r2SCAN run on Al2AuBaGe (I4mm, #107) finished: formation energy = -0.61 eV/atom
r2SCAN+U run on Ni3B2O6 (Pnnm, #58) finished: formation energy = -1.90 eV/atom
HSE06 run on VAlO3 (R3c, #161) finished: formation energy = -2.92 eV/atom
r2SCAN run on MoZr7O16 (P1, #1) finished: formation energy = -3.49 eV/atom
r2SCAN run on Al4Co3 (R-3m, #166) finished: formation energy = -0.40 eV/atom
r2SCAN run on Mg3NaKO4 (Cm, #8) finished: formation energy = -2.35 eV/atom
r2SCAN run on ReGa3 (P42/mnm) finished: formation energy = -0.10 eV/atom
r2SCAN+rVV10 run on ZnLi2Ge3 (P3m1, #156) finished: formation energy = -0.22 eV/atom
r2SCAN run on SrB2O4 (Pbcn, #60) finished: formation energy = -2.92 eV/atom
r2SCAN run on BaSr3Ti4O12 (P4/mmm) finished: formation energy = -3.45 eV/atom
revTPSS run on Sc4SiS3 (I4/mmm, #139) finished: formation energy = -1.73 eV/atom
r2SCAN run on Ba3Si4P6 (P2_1/m, #11) finished: formation energy = -0.82 eV/atom